Simulation summary

Within LDA, ordered PtSi<sub>0.75</sub>Ge<sub>1.25</sub> in P-43m, cubic (remark: doubtful) is found to have an energy of mixing from PtSi2 and PtGe2 in the Fm-3m structure of 20.67 meV/atom.